{"formula": "Cu_3 on Ge(100)-(2×1) fully terminated by H at one H per dimer atom", "case": "lowest form found, unreacted with the surface", "xc": "r²SCAN+rVV10", "remark": "this method missed its lab check; an atom lies within the surface; includes the cost of raising sunken adatoms to the surface; rests on an intact structure that is metastable against reacting with the surface; the flat form isn't level", "binding energy per atom against isolated adatoms (positive if bound) [eV]": 0.60, "energy to detach one atom as an isolated adatom [eV]": 0.91}
{"formula": "Au cluster with 4 atoms on Pt(111)", "case": "lowest form found, unreacted with the surface", "xc": "r²SCAN+rVV10", "remark": "this method missed its lab check; a larger cell may hold a lower, longer shape; the program warned about an electronic state", "binding energy per atom against isolated adatoms (positive if bound) [eV]": 0.22, "energy to detach one atom as an isolated adatom [eV]": 0.39, "energy per atom relative to the bulk metal [eV]": 0.24, "binding energy per atom against free atoms (positive if bound) [eV]": 3.58, "energy to split into adsorbed clusters of 2 and 2 atoms [eV]": 0.54}
{"formula": "adsorbed Rh 4-mer on clean rutile-type TiO2(110)", "case": "lowest form found, unreacted with the surface", "xc": "GGA-PBEsol", "remark": "the same calculation in r2SCAN+rVV10 missed its lab check; depends on the slab's thickness", "binding energy per atom against isolated adatoms (positive if bound) [eV]": 1.18, "energy to detach one atom as an isolated adatom [eV]": 2.07, "energy per atom relative to the bulk metal [eV]": 2.30, "binding energy per atom against free atoms (positive if bound) [eV]": 4.37, "energy to split into adsorbed clusters of 2 and 2 atoms [eV]": 1.41}
{"formula": "a 4-atom Co cluster on α-cristobalite SiO2(101) with 4.9 F per nm²", "case": "lowest form found, unreacted with the surface", "xc": "HSE06+D3(BJ)//r²SCAN+rVV10", "remark": "the same calculation in r2SCAN+rVV10 missed its lab check; rests on an intact structure that is metastable against reacting with the surface; the flat form isn't level", "binding energy per atom against isolated adatoms (positive if bound) [eV]": 1.30, "binding energy per atom against free atoms (positive if bound) [eV]": 1.38, "energy to split into adsorbed clusters of 2 and 2 atoms [eV]": 2.17}
{"formula": "Mg cluster with 3 atoms on Cu(111)", "case": "lowest form found, unreacted with the surface", "xc": "r²SCAN+rVV10", "remark": "this method missed its lab check", "binding energy per atom against isolated adatoms (positive if bound) [eV]": -0.05, "energy to detach one atom as an isolated adatom [eV]": 0.02, "energy per atom relative to the bulk metal [eV]": -0.19, "binding energy per atom against free atoms (positive if bound) [eV]": 2.01}
{"formula": "4-atom Cu cluster on θ-TaN(0001) with a full layer of NH in the sites of the next N", "case": "lowest form found, unreacted with the surface", "xc": "RPBE", "remark": "the same calculation in r2SCAN+rVV10 missed its lab check; an idealized termination", "binding energy per atom against isolated adatoms (positive if bound) [eV]": 0.64, "energy to detach one atom as an isolated adatom [eV]": 0.44, "energy per atom relative to the bulk metal [eV]": 1.58, "binding energy per atom against free atoms (positive if bound) [eV]": 1.46, "energy to split into adsorbed clusters of 2 and 2 atoms [eV]": 0.93}
{"formula": "a 6-atom Zn cluster on Si(111), with one H on each top Si atom", "case": "lowest form found, unreacted with the surface", "xc": "r²SCAN+rVV10", "remark": "this method missed its lab check; a larger cell may hold a lower, longer shape; rests on an intact structure that is metastable against reacting with the surface", "binding energy per atom against isolated adatoms (positive if bound) [eV]": 0.38, "energy to detach one atom as an isolated adatom [eV]": 0.57, "energy per atom relative to the bulk metal [eV]": 1.21, "binding energy per atom against free atoms (positive if bound) [eV]": 0.48, "energy to split into adsorbed clusters of 4 and 2 atoms [eV]": 0.77, "energy to split into adsorbed clusters of 3 and 3 atoms [eV]": 0.91}
{"formula": "Pd_5 cluster on graphene", "case": "lowest form found, unreacted with the surface", "xc": "r²SCAN+rVV10", "remark": "this method missed its lab check", "binding energy per atom against isolated adatoms (positive if bound) [eV]": 0.93, "energy to detach one atom as an isolated adatom [eV]": 1.44, "binding energy per atom against free atoms (positive if bound) [eV]": 2.44, "energy to split into adsorbed clusters of 3 and 2 atoms [eV]": 2.55}
{"formula": "Sb_6 cluster on the clean α-Al2O3(0001) surface", "case": "lowest form found, unreacted with the surface", "xc": "r²SCAN+rVV10", "remark": "this method missed its lab check", "binding energy per atom against isolated adatoms (positive if bound) [eV]": 1.46, "energy to detach one atom as an isolated adatom [eV]": 1.88, "binding energy per atom against free atoms (positive if bound) [eV]": 2.56, "energy to split into adsorbed clusters of 4 and 2 atoms [eV]": 1.03, "energy to split into adsorbed clusters of 3 and 3 atoms [eV]": 1.06}
{"formula": "4-atom silver cluster on an unsupported MoS2 monolayer with one out of 16 upper-layer S atoms missing", "case": "lowest form found, unreacted with the surface", "xc": "HSE06+D3(BJ)//r²SCAN+rVV10", "remark": "the same calculation in r2SCAN+rVV10 missed its lab check; each separated part has a vacancy of its own", "binding energy per atom against isolated adatoms (positive if bound) [eV]": -0.68, "energy to split into adsorbed clusters of 2 and 2 atoms [eV]": 0.68}
{"formula": "Ti cluster with 2 atoms on Ta(110)", "case": "lowest form found, unreacted with the surface", "xc": "GGA-PBEsol", "remark": "the same calculation in r2SCAN+rVV10 missed its lab check", "binding energy per atom against isolated adatoms (positive if bound) [eV]": 0.20, "energy to detach one atom as an isolated adatom [eV]": 0.40, "energy per atom relative to the bulk metal [eV]": 0.29, "binding energy per atom against free atoms (positive if bound) [eV]": 5.53}
{"formula": "a 2-atom Ru cluster on monolayer 1T-PtSe2", "case": "lowest form found, unreacted with the surface", "xc": "HSE06+D3(BJ)//r²SCAN+rVV10", "remark": "the same calculation in r2SCAN+rVV10 missed its lab check; rests on an intact structure that is metastable against reacting with the surface; its magnetic state differs between methods", "binding energy per atom against isolated adatoms (positive if bound) [eV]": 0.11, "energy to detach one atom as an isolated adatom [eV]": 0.23, "binding energy per atom against free atoms (positive if bound) [eV]": 2.83}